Q: What does RPBE on r2SCAN geometries give for Li dissolved in Hf in P63/mmc (remark: the same calculation in r2SCAN missed its lab check on differences between solutes)?
A: The equilibrium Ea for diffusion via vacancies, from the ground-state site is 3.10 eV.

Task: estimate the r2SCAN with HSE06 band edges result for interstitial Ag in HfZrO4 in P-1 (an ordered alloy, in the growth that favours it most, with chemical potentials relative to the elements of 0 eV for Ag) (remark: a lower state may be missing; not checked against measurements).
Answer: energy of formation for net charge +2 with the electron chemical potential at the VBM -0.20 eV, energy of formation for net charge +1 with the electron chemical potential at the VBM 1.44 eV, energy of formation for net charge 0 with the electron chemical potential at the VBM 6.13 eV, energy of formation for net charge -1 with the electron chemical potential at the VBM 10.57 eV and defect formation enthalpy with the Fermi energy at midgap 4.13 eV

Task: estimate the rev-vdW-DF2 result for Me3In on the clean (100) face of ZrN (coverage 0.73 per nm², intact) (remark: the same calculation in r2SCAN+rVV10 missed its lab check; at best metastable, as a reacted form is lower in r2SCAN+rVV10).
Answer: adsorption energy, negative when adsorption is favourable -1.51 eV

Q: What does harmonic transition-state theory on optB88-vdW//rev-vdW-DF2 give for CH3CH2OH* → CH2CH2OH* + H* on Ir(111) precovered with 7.8 CO/nm² (1.03 nm² cell) (remark: the same calculation in rev-vdW-DF2 missed its lab check on clean surfaces' barriers; the barrier may be too high, as the path starts above the reactants' lowest state; the layer rearranges into a higher form than its reference, and a lower one may exist)?
A: The log₁₀ of the reaction probability per gas-surface collision at 300 °C, without blocking by the layer is -10.9.

Task: estimate the r2SCAN result for a near-interface O vacancy complexed with 2 F atoms at a-Al2O3/β-Ga2O3(-201) (0.7 Å into the amorphous Al2O3 from interface 2) (remark: one site in one model; a lower structure may be missing; includes a wider rearrangement of the stack; not checked against measurements).
Answer: binding energy (positive if bound) relative to 2 separate atoms of interstitial F 4.5 Å into the β-Ga2O3 (Fermi level at the VBM of β-Ga2O3) 7.12 eV and binding energy (positive if bound) relative to 2 separate atoms of interstitial F 4.5 Å into the β-Ga2O3 (Fermi level at mid-gap of β-Ga2O3) 6.92 eV

Task: estimate the binary-encounter-Bethe (BEB) theory on G0W0 levels//ωB97X-D3(BJ) result for gaseous Mo(CO)(N2) (name: carbonyl(dinitrogen)molybdenum) (remark: not checked against measurements; a ground state's spin is unsure).
Answer: 50 eV total electron ionisation (EI) cross-section 13.2 Å², 70 eV total electron ionisation (EI) cross-section 13.8 Å², 100 eV total electron ionisation (EI) cross-section 13.4 Å², 200 eV total electron ionisation (EI) cross-section 10.8 Å², 500 eV total electron ionisation (EI) cross-section 6.44 Å² and 1000 eV total electron ionisation (EI) cross-section 3.93 Å²

Task: estimate the ωB97M-V/SMD//B3LYP-D4 result for the fourth transition state in the aqueous cleavage of the Si-Ge bond of SiF3-Ge(GeH3)3 (a cluster model of SiGe) by F⁻ (3 further explicit waters, etchant at 1 mol/L, associative path; at this point: H transfer).
Answer: IAO charge on the central Si atom 2.07 e and IAO charge on the leaving Ge -0.42 e

Q: What does PBEsol ΔSCF on r2SCAN geometries give for an interstitial Ag atom (Ag_i) in wurtzite GaN in P63mc (charge +1, atom: Ag with 5 N at 2.06 to 2.55 Å and 5 Ga at 2.29 to 2.57 Å, part of the defect) (remark: such values missed their lab check, which had only other elements)?
A: The Ag 3d binding energy minus that of silver substituting for gallium in charge state -2 is 3.27 eV.

Q: What does harmonic transition-state theory on RPBE//rev-vdW-DF2 give for the reaction Ru(C6H6)(chd)* + O* → Ru(C6H6)* + cyclo[CH(O)CH2CH2CHCHCH]* on Ru(10-15) (chd: 1,3-cyclohexadiene) (remark: an adsorbate's ring lies on the surface, and has nearly left its metal; only an estimate, as no saddle converged)?
A: The log10(kf/s⁻¹) at 200 °C, per site at unit coverages is -5.8, the log10(kf/s⁻¹) at 300 °C, per site at unit coverages is -2.4 and the log10(kf/s⁻¹) at 400 °C, per site at unit coverages is 0.1.

Q: What does rev-vdW-DF2 give for Ru(CH3)F4 adsorbed on Al/Ru-terminated RuAl(110) (remark: this method missed its lab check; some starts fell apart, so it may be short-lived)?
A: The E_f (vs. Ru(s), CH4(g), HF(g), H2(g)) is -0.45 eV.

Task: estimate the r2SCAN+rVV10 result for the reaction Si-O + HBr → Si-Br + H-O of one molecule with one Si-O bond in amorphous phase of Si4O5N2 (at one 1.66 Å bond picked as typical, with the attacked Si bonded to 3 O and 1 N, and the leaving O to 2 Si at an angle of 93° to the bond, at the transition state) (remark: a learned potential made the glass; the attacked bond doesn't fully break).
Answer: imaginary frequency (rest of the glass fixed) 824 1/cm, Si–O distance (attacked atom to leaving atom) 1.76 Å, Si–Br distance (attacked atom to the molecule's Br) 2.93 Å, Br–H distance (Br from the molecule, H the transferred atom) 1.80 Å and d(O_leaving–H_transferred) 1.22 Å

Q: What does PBEsol on HSE06 geometries give for Sc on Al's site next to Zr on Al's site in wurtzite AlN in P63mc (charge -1, spin 1, about Cs symmetry, nucleus: Al with 4 N at 1.80 to 1.91 Å, 3.2 Å from the atom with the most spin, mean of 2 alike)?
A: The ²⁷Al nuclear quadrupole coupling constant (NQCC) is -4.16 MHz and the N↑ − N↓ in the atom's Voronoi cell is 0.015 electrons.

Q: What does r2SCAN with HSE06 band edges give for an interstitial Au atom (Au_i) in orthorhombic PbZrO3 (remark: a lower state may be missing; a further charge may be stable; the carriers may be the host's own)?
A: The highest stable defect charge state is 3 e and the lower limit of the stable charge states is -1 e.

Task: estimate the B3LYP-D4/C-PCM with no outer waters result for aqueous [Ag(C2O4)2]³⁻ (roughly T-shaped, singlet, ligand bound by 3 carboxyl O; ligand, in any protonation state: oxalate).
Answer: length of the shortest bond between Ag and a carboxyl O of the ligand 2.188 Å and longest bonded Ag–O(carboxy) distance 2.414 Å

Task: estimate the r2SCAN+rVV10 result for polar orthorhombic (Pca21) Hf0.25Zr0.75O2 with Ti on 6.25% of the cation sites (stress-free, one quasi-random Zr23Hf7Ti2O64 cell, lowest unconstrained path found for polarization reversal in 32 formula units) (remark: not checked against measurements; may be too low; the saddle is unconfirmed).
Answer: polarization switching barrier 36.0 meV per formula unit

Task: estimate the G0W0@ωB97X-D3(BJ)//ωB97X-D3(BJ) result for gaseous SiHFI (name: fluoroiodosilyl radical) (remark: not checked against measurements).
Answer: ionization energy of occupied level 13, counted from the highest, degenerate levels grouped 37.5 eV

Task: estimate the LDA on PBEsol geometries result for randomly placed interstitial C atoms in CoSi2 in Fm-3m (2.9 per 100 lattice sites, begun on the site that a DFT search chose) (remark: the interstitials may not be on their most stable site).
Answer: ΔE per interstitial when the relaxation is started instead from the site chosen by a machine-learned potential 0.09 eV and change in total energy per interstitial, starting instead near sites of Co and pushing those atoms between the sites -0.14 eV

Q: What does HSE06 give for V_O near the orthorhombic HfO2(100)/amorphous SiO2 interface (1.8 Å into the orthorhombic HfO2 from interface 1, at a site bonded to 3 Hf) (remark: one site in one model; a metastable level; this method missed its lab check; includes rebonding)?
A: The vertical 0→-1 CTL above the VBM of o-HfO2 is 6.19 eV, the Franck-Condon shift in the final state of the 0 → -1 charge transition is 0.99 eV, the vertical -1→0 CTL above the VBM of o-HfO2 is 3.37 eV, the Franck-Condon shift in the final state of the -1 → 0 charge transition is 1.82 eV and the configuration-coordinate difference ΔQ between the 0 and -1 charge states is 7.9 amu^½ Å.

Q: What does HSE06 ΔSCF on r2SCAN+rVV10 geometries give for an F atom (bonded to Si; one of 2 alike) of intact adsorbed SiF4 on hydroxylated anatase TiO2(001) slab with 4.7 terminally bound OH per nm² of surface (coverage 0.78 per nm²) (remark: its lab check passed, but had no case like this; the real surface's full reconstruction is left out)?
A: The BE(F 1s) relative to E_vac of the surface prior to adsorption (single-line experimental calibration) is 692.14 eV.

Task: estimate the transition-state theory on RPBE//r2SCAN+rVV10 result for the reaction H* + H* → H2(g) (recombinative desorption) at facing atoms of two dimer rows (Ge-H and Sn-H) on otherwise unpassivated Ge(001)-(2×1) (2.56 nm² cell) (remark: r2SCAN+rVV10 missed its lab check on barriers).
Answer: log k (base 10, s⁻¹), 300 °C 3.0, log k (base 10, s⁻¹), 400 °C 4.6 and log k (base 10, s⁻¹), 500 °C 5.7

Q: What does HSE06 give for Cl on O's site next to Sc on Zr's site in monoclinic ZrO2 in P21/c (charge +1, spin 1/2, on the O site with 3 Zr at a mean 2.09 Å, about C1 symmetry, nucleus: O with 4 Zr at 2.16 to 2.27 Å, 2.82 Å from the atom with the most spin) (remark: this charge is never the stable one)?
A: The smallest-magnitude principal value of the ¹⁷O hyperfine tensor is -0.76 MHz, the intermediate-magnitude principal value of the ¹⁷O hyperfine tensor is -0.82 MHz, the largest-magnitude principal value of the ¹⁷O hyperfine tensor is -11.9 MHz and the core-polarization contribution to the ¹⁷O isotropic hyperfine coupling constant is 2.85 MHz.

Q: What does r2SCAN give for a Ga atom (bonded to 4 O; 3.70 Å from the defect) at an O vacancy holding one H (charge -1; as H on metal; the missing O was bonded to 3 Ga; nearest metals Ga at 1.9 Å, Ga at 2.1 Å, Ga at 2.4 Å, Ga at 2.7 Å and Ga at 3.4 Å) in amorphous indium gallium oxide with an atomic In:Ga ratio of 1:2 (remark: such values missed their lab check; a learned potential made the glass; it may ionize in a larger cell; metals trap two of the electrons, and in HSE06 such forms are almost never as stable as charge +1)?
A: The ⁷¹Ga quadrupole coupling C_Q (eQV_zz/h) is -11.2 MHz and the quadrupole asymmetry parameter η is 0.39.

Task: estimate the r2SCAN+rVV10 result for the reaction Ta-O + CH3OH → Ta-OCH3 + H-O of one molecule with one Ta-O bond in amorphous phase of Ta2O5 (at one 1.9 Å bond picked for a low transition state, with the attacked Ta bonded to 6 O, and the leaving O to 2 Ta at an angle of 130° to the bond) (remark: not checked against measurements; a learned potential made the glass; other bonds change too; the search is unsure in glasses with a metal).
Answer: reactant complex energy with respect to the isolated molecule and the empty glass -0.36 eV

Task: estimate the HSE06 on r2SCAN+rVV10 geometries result for wurtzite AlN with Y on 8.33% of the cation sites, with the dopants filling adjacent basal planes in turn (stress-free, Al44Y4N48 cell) (remark: this method missed its lab check).
Answer: calculated band gap (counting any defect levels) 4.56 eV